Compound, Symmetry, Case, Functional, Result
YSn2N3, "I4/mmm, tetragonal", -, rev-vdW-DF2, atomic volume 14 Å³ per atom
Mg3AuZn2, "P4/mmm, tetragonal", -, PBEsol, "DOS near EF (about ±0.2 eV) 0.296 states/eV per atom; Drude ħω_p (rms average over x, y and z) 8.114 eV; in-plane Drude plasma frequency 8.326 eV; Drude plasma frequency for light polarized along c 7.674 eV; direction-averaged resistivity scaling figure of merit (ρ0λ) 9.124 10⁻¹⁶ Ω m²; basal-plane resistivity scaling figure of merit (ρ0λ) 8.726 10⁻¹⁶ Ω m²"
SrCaCdAsSb, "Cmc21, orthorhombic", -2% uniaxial strain parallel to [100], HSE06, a-axis lattice constant 4.431 angstrom; lattice parameter b 17.31 angstrom; unit-cell edge length c 7.683 angstrom; theoretical density 4.923 g/cm³; average nearest-neighbour interatomic distance 2.873 angstrom; min. Sb–1NN distance 2.941 angstrom
SnFe2I6, "C2/m, monoclinic", -, PBEsol+DMFT, maximum dynamically screened moment of a d shell in the paramagnetic state 3.887 μ_B; largest instantaneous d-shell magnetic moment 3.903 μ_B